DFT results

Task: estimate the transition-state theory on rev-vdW-DF2//r2SCAN+rVV10 result for MoCl5 adsorbed on a full inhibitor layer of trimethoxy(phenyl)silane (bound by SiPh(OMe)3 + H* → SiC8H11O2* + CH4O; 2.1 per nm²), less one molecule per cell, on amorphous SiO2 surface with an OH density of 4.1 nm⁻² (1.45 nm² periodic slab model) (remark: not checked against measurements; one patch of a glass that a learned potential made; the reference layer relaxed to a lower form; the slab has a lower form; with estimated vibrations).
Answer: Arrhenius activation energy of molecular desorption (400 °C) 0.99 eV, log10 of the rate constant of molecular desorption in s⁻¹ (250 °C) 8.1, log10 of the rate constant of molecular desorption in s⁻¹ (400 °C) 10.3 and log10 of the rate constant of molecular desorption in s⁻¹ (550 °C) 11.6